Calculations on the ZrO2 model cluster Zr(OH)3-OZr(OH)3 at the second intermediate of its zirconium–oxygen bond cleavage by H3PO4 in aqueous medium (4 further explicit waters, etchant at 1 mol/L, a path on which the metal first binds the new group; at this point: with the bond whole and a new group other than water on the metal) with ωB97M-V/SMD//B3LYP-D4 yield a Wiberg bond order between the central Zr and the leaving O of 0.25, an IAO-derived charge of the zirconium center of 1.76 e and a partial charge on the leaving oxygen from intrinsic atomic orbital analysis of -0.71 e.